## In$_{3}$AlAs$_{4}$ (indium aluminum arsenide) (P-43m), Fe interstitial ($\mathrm{Fe_{i}}$), ordered phase of the alloy
r2SCAN+rVV10 results
nearest-neighbour Fe–As distance, charge state +2: 2.48 angstrom
nearest-neighbour Fe–As distance, charge state +1: 2.45 angstrom